Task: estimate the r²SCAN with hybrid band edges result for amorphous Zr0.8Dy0.2O1.9 on GaN (remark: a learned potential made the glass; this method failed a lab check: barrier for electrons; 4f levels left out).
Answer: electron tunneling barrier 1.168 eV

Task: estimate the r²SCAN+rVV10 with HSE06 band edges result for the rhodium(100)/single-layer lead iodide contact (remark: the sheet didn't stay whole; this method failed a lab check: a barrier's change between two contacts, against spectra).
Answer: n-type barrier height 1.171 eV

Task: estimate the r²SCAN+rVV10 with HSE06 band edges result for the indium(101)/single-layer bismuth oxychloride contact (remark: this method failed a lab check: a barrier's change between two contacts, against spectra).
Answer: n-type barrier height -0.427 eV

Q: What does r²SCAN+rVV10 with HSE06 band edges give for a film of tetragonal platinum manganese (001) on tetragonal PZT 50/50 (110) [perovskite (100)] (remark: this method failed a lab check: a barrier's change between two metals on one substrate)?
A: The n-type barrier height is -0.05 eV and the p-type barrier height is 3.16 eV.